{"compound": "monoclinic InGa3Al6As6Sb4", "space_group": "C2", "method": "r2SCAN", "heat of formation [eV/atom]": -0.37}